First-principles data

formula & space group & case & functional & remark & result \\
\hline
NiF3 & R-3 & - & rev-vdW-DF2 & not checked against measurements; open d shells are described poorly without a U & enthalpy of formation at 298 K from solid Ni and F2 gas at 1 bar (harmonic approximation) -1.653 eV/atom \\
isolated neutral Se–Rh atom pair & - & b = 0 trajectory on the lowest electronic state found, as a function of relative translational energy & scalar-relativistic Hartree-Fock & not checked against measurements & r_min at 1000 eV 0.637 Å; r_min at 3000 eV 0.4596 Å \\
(11-23) TB in WC-type MoP & - & - & DFT (r2SCAN) & not checked against measurements & reversible work of separation into plain, relaxed crystal faces 3.10 J/m2; bulk cleavage energy on the grain boundary planes 5.02 J/m2 \\
Sc-doped wurtzite GaN with Sc on 8.33% of cation sites & - & (0001) film, biaxial strain ε = -2%, one quasi-random cation arrangement in a Ga44Sc4N48 cell & DFT (r2SCAN) & not checked against measurements & lattice parameter a 3.148 Å; unit-cell parameter c 5.261 Å \\
SiH4 adsorbed on H-terminated 4H-SiC(0001), with one H on each top Si atom & - & non-dissociative adsorption, θ = 1.02 nm⁻² & r2SCAN+rVV10 & - & minimum nonbonded Si(ads)···H(surf) distance 2.89 Å; largest-magnitude change in Si-H bond length on adsorption (signed) 0.001 Å \\
gas-phase negative ion formation via e⁻ + SiCl2(SH) → SiCl(SH) + Cl⁻ & - & - & ωB97M-V//ωB97X-D3(BJ) & not checked against measurements & thermochemical threshold at 0 K -0.88 eV \\
gas-phase reaction PH2(OiPr) → PH2 + OiPr & - & - & a collision-limit estimate on PBE0-D3(BJ) & not checked against measurements & log10 of the upper-bound first-order rate constant (s⁻¹) in the high-pressure limit at 200 °C -16.4; log10 of the upper-bound first-order rate constant (s⁻¹) in the high-pressure limit at 300 °C -10.3; log10 of the upper-bound first-order rate constant (s⁻¹) in the high-pressure limit at 400 °C -6.0 \\
In-doped wurtzite GaN with In on 16.7% of cation sites & - & (0001) film, biaxial strain ε = +2%, one quasi-random cation arrangement in a Ga40In8N48 cell & r2SCAN+rVV10 & not checked against measurements & static dielectric constant perpendicular to c at fixed strain 10.79; static dielectric tensor component ε_33 at fixed strain 11.52 \\
Cu & Fm-3m & Si_Cu + B_i defect complex, supercell of 108 sites, pair distance 3.31 Å, 3 shared host neighbours, B with 6 neighbouring Cu & DFT (r2SCAN) & not checked against measurements; the lone B has another site of nearly the same energy & E_bind (> 0 attractive, < 0 repulsive) -0.108 eV \\
reaction HfF4(CO)(g) + e⁻ → HfF3(CO)⁻(g) + F(g) & - & - & ωB97M-V//ωB97X-D3(BJ) & not checked against measurements & thermochemical threshold at 0 K 5.17 eV \\
an interstitial O2 molecule in amorphous In-Ga-Zn oxide (In:Ga:Zn = 1:1:2) & - & at a site beside a void where it rests at charge 0 as a triplet O2 molecule, with O bonded to no metal, and O bonded to no metal, Fermi level at the conduction band minimum, against O2 gas & DD-PBE0 & a learned potential made the glass; not checked against measurements, and a related check on crystals missed; without dispersion; one site in one model & ΔE_f (charge 0) 1.32 eV; ΔE_f (charge -1) 0.53 eV; ΔE_f (charge -2) -0.21 eV \\
m-ZrO2 (101) slab in vacuum (P21/c, 7 cation layers) & - & pristine surface & r2SCAN+rVV10 & not checked against measurements & surface energy γ (mean of both faces) 1.9 J/m2; E_rel (reference: bulk monoclinic P21/c) 713.0 meV per cation; absolute value of the vacuum-level discontinuity across the film 0.00 eV \\
Ru(0001) (clean surface) & - & reaction Ru(chd)(CO)3 → C9H7O3Ru* + H* (by C-H scission; Ru(chd)(CO)3 = tricarbonyl(1,3-cyclohexadiene)ruthenium) at a full inhibitor layer of butanal (bound by butanal → C4H7O* + ½ H2; 3.8 per nm²), 1.57 nm² surface unit cell & optB88-vdW//r2SCAN+rVV10 & not checked against measurements; the inhibitors move aside, over an unknown barrier & transition-state energy referenced to the reactants at infinite separation 0.36 eV; activation energy E_a referenced to the adsorbed state 1.23 eV; transition-state destabilization by the inhibitor (positive if raised), inhibited minus uninhibited surface at their respective best sites 2.50 eV \\
TiO2 in the rutile structure & - & (110) film clamped to the lattice of MoO2, space group Imma, the ideal rutile cell's axes a ≤ b, single domain at 0 K and fixed strain & r2SCAN+rVV10 with PBEsol's Born charges and ε∞ & this method missed its lab check; undoped rutile TiO2 comes out much too soft & out-of-plane differential permittivity averaged over fields from −1 to +1 MV/cm 67.7; change in out-of-plane polarization from 0 to 1 MV/cm 5.90 μC/cm²; energy stored per unit volume at a through-thickness field of 1 MV/cm 2.92 J/cm³ \\
(N + F)-doped rutile TiO2 (16-f.u. cell, O sites substituted with 1 N and 1 F) & - & lowest arrangement found, stress-free, space group Fmm2 & r2SCAN+rVV10 & not checked against measurements & theoretical VBM–CBM gap 2.1 eV \\
the gas-phase dissociative electron attachment e⁻ + RuCl(NH2) → Ru(NH2)⁻ + Cl & - & - & PBE0-D3(BJ)//ωB97X-D3(BJ) & not checked against measurements; a ground state's spin is unsure & thermochemical threshold at 0 K 3.42 eV \\
a-In–Ga–Zn–O with cation ratio In:Ga:Zn = 5:1:3 & - & O atom (bonded to 2 In and 1 Zn; to 2 In, 1 Ga and 1 Zn without the defect; 1.75 Å from the defect) at an O vacancy (charge 0; the missing O was bonded to 3 In and 1 Zn; nearest metals In at 1.7 Å, In at 1.9 Å, Zn at 2.2 Å, In at 2.7 Å and In at 3.5 Å) & DFT (r2SCAN) & such values missed their lab check; a learned potential made the glass & ¹⁷O quadrupole coupling constant (C_Q) 3.06 MHz; quadrupolar asymmetry parameter η_Q 0.30 \\
Hf in place of one Si atom 3.1 Å below the Si-terminated C54-TiSi2(111) surface & - & axes a < b < c & rev-vdW-DF2 & this method missed its lab check on pure metals; the clean surface is partly reconstructed & energy to replace one silicon atom with hafnium using the elemental solids as reservoirs 0.73 eV; E_segr from a like site at 4.4 Å depth to this site (negative if exothermic) -0.47 eV \\
anatase TiO2 & I41/amd & Re_Ti center & r2SCAN with HSE06 band edges & such peaks were too low in GaN & peak photon energy emitted if hole capture by the +2 charge state is radiative 1.42 eV \\
face-centered cubic Ir & - & Mn_Ir–Vac_Ir complex, in the energetically most favorable arrangement on its migration route & DFT (PBEsol) & - & solute local moment 2.5 μ_B; ΔM_tot (defective minus pristine cell) 2.0 μ_B \\
β-Si3N4(0001) terminated with 6.0 NH2 and 6.0 NH groups per nm² & - & reaction N-H* + ZnEt2 → N-ZnEt* + C2H6 (first ligand exchange), surface cell area 1.50 nm² & ωB97M-V//r2SCAN+rVV10 & not checked against measurements & E_ads before reaction (negative = bound) -0.75 eV; reaction energy from separated reactants to separated products -0.96 eV; energy of reaction from isolated reactants to isolated products, at the best site identified -1.32 eV; reaction energy excluding product desorption (separated reactants to adsorbed products) -1.23 eV; energy required to desorb the gaseous product 0.27 eV \\
wurtzite polymorph of AlN & - & (0001) thin film, in-plane biaxial strain 0%, homogeneous ferroelectric switching along the path through the planar h-BN-like configuration & DFT (LDA) & not checked against measurements & polarization reversal barrier 405.3 meV per formula unit \\
gas-phase ligand exchange WH2Cp2 + AlH3 → WH3Cp + AlH2Cp & - & - & PBE0-D3(BJ)//ωB97X-D3(BJ) & not checked against measurements; strong spin-orbit coupling is left out & enthalpy of the transition state at 298 K relative to the separated reactants for step 1 of 2 on the triplet pathway 68.1 kJ/mol \\
NiSi2 & Fm-3m & interstitial Si & DFT (r2SCAN) & not checked against measurements; its lowest form is Si on Ni's site plus Ni interstitial & migration volume ΔV_m -6.2 Å3; attempt frequency from Vineyard theory 2.8 THz; imaginary mode frequency at the transition state (absolute value) 2.9 THz \\